DFT results

Q: What does r²SCAN+rVV10 give for Ti₂CaBaO₆ (P4mm, tetragonal)?
A: The minimum optical phonon frequency ω_min at the Γ point (imaginary modes negative) is 65.78 1/cm.

Task: estimate the MACE-MPA-0 (machine-learned potential) result for zinc-blende SiGe (F-43m).
Answer: volume 21.7 A^3/atom

Q: What does r²SCAN+D3(BJ) give for Ga₂TeSe (R3m, rhombohedral) (under biaxial strain of -2.4% in the (0001) plane)?
A: The a is 3.827 Å, the unit-cell edge length c is 25.10 Å, the ρ is 5.413 g cm⁻³, the average distance from each atom to its closest neighbor is 2.480 Å, the minimum first-shell coordination distance d_min of Se is 2.482 Å and the longest Se–neighbour distance in the first coordination sphere is 2.482 Å.

Q: What does PET-OMat-S (machine-learned potential) give for HfMoTiN3 (P3m1) (remark: without LO-TO splitting)?
A: The highest Γ-point phonon frequency is 522 1/cm.

Q: What does PBE+U give for BiCo₂NaO₆ (P4mm, tetragonal)?
A: The formation energy is -1.29 eV/atom.

Q: What does PET-MAD-S 1.6 (machine-learned potential) give for ReMgN₂ (P6₃/mmc, hexagonal)?
A: The formation energy is -0.55 eV/atom.

Task: estimate the PBE result for GeHf₂O₆ (C2, monoclinic).
Answer: bulk modulus B0 9 GPa

Task: estimate the MACE-MPA-0 (machine-learned potential) result for SnGaAg (I4mm, tetragonal).
Answer: minimum optical phonon frequency ω_min at the Γ point (imaginary modes negative) 26.12 1/cm

Q: What does PBE give for WCrN₂ (Imm2, orthorhombic)?
A: The formation energy is -0.37 eV/atom.

Task: estimate the MACE-MPA-0 (machine-learned potential) result for Zn₆CaO₇ (Imm2, orthorhombic).
Answer: volume 13.1 A^3/atom

Q: What does SCAN give for HfSnO4 (P-4m2)?
A: The calculated Eg^dir is 2.748 eV.

Q: What does LDA give for Cu₃Ni (Pmmm, orthorhombic) (constrained to the PtCu₃ lattice) (remark: doubtful)?
A: The D(E) averaged from about 0.2 eV below to about 0.2 eV above EF is 0.501 states/eV per atom.

Q: What does HSE06@PBE give for In2Ge2O7 (Fd-3m) (-1.2% uniaxial strain along [111])?
A: The calculated band gap is 2.71 eV.
When unstrained In2Ge2O7 (C2/m) is measured, the band gap is 4.43 eV.

Task: estimate the LDA result for GaSiGe₂ (P1, triclinic) (P1 ordered phase, 50% dissimilar pairs).
Answer: ΔE vs. P2 order -5.931 meV atom⁻¹

Task: estimate the PBEsol result for Al3PAsSb (P3m1) (-3% biaxial strain in the (0001) plane).
Answer: calculated band gap 0.00 eV

Task: estimate the LDA+U result for cubic MgRbF₃.
Answer: minimum optical phonon frequency ω_min at the Γ point (imaginary modes negative) 159.3 1/cm, average high-frequency dielectric constant 2.276, static refractive index n(0) averaged over directions 1.509 and double refraction (ne − no) 0.000

Task: estimate the AM05 result for MgCu2TiO4 (P-6m2) (remark: doubtful: it includes the strain energy of another functional's geometry).
Answer: formation energy -1.65 eV/atom

Task: estimate the LDA result for VMo₃S₇Se (P3m1, trigonal).
Answer: calculated band gap 0.00 eV

Q: What does PBEsol give for HfSnSiO₆ (P2, monoclinic) (under an applied pressure of 1.5 GPa)?
A: The a is 5.533 Å, the unit-cell parameter b is 6.291 Å, the unit-cell edge length c is 5.687 Å, the ρ is 3.969 g cm⁻³, the average distance from each atom to its closest neighbor is 1.755 Å and the minimum first-shell coordination distance d_min of Sn is 1.923 Å.

Task: estimate the SevenNet-0+D3(BJ) (machine-learned potential) result for TaAs (I4₁md, tetragonal).
Answer: minimum optical phonon frequency ω_min at the Γ point (imaginary modes negative) 83.79 1/cm

Q: What does PBE give for wurtzite CuI (+3% [0001] uniaxial strain) (remark: doubtful)?
A: The longest I–neighbour distance in the first coordination sphere is 2.659 Å.

Task: estimate the rev-vdW-DF2 result for TaC (P6₃/mmc, hexagonal) (remark: without LO-TO splitting).
Answer: highest Γ-point phonon frequency 702 1/cm

Q: What does PBE give for IrRu (P4/mmm, tetragonal)?
A: The minimum optical phonon frequency ω_min at the Γ point (imaginary modes negative) is 147.3 1/cm.

Q: What does PBE give for Na₂Rb₃Br₅ (I4/mmm, tetragonal) (under an applied pressure of 6 GPa)?
A: The calculated Eg^dir is 4.371 eV.